Simulation summary

| formula | symmetry | theory | cell volume per atom [Å3/atom] |
|---|---|---|---|
| Cd5Mg3Se6Te2 | R3m | r2SCAN | 29.4 |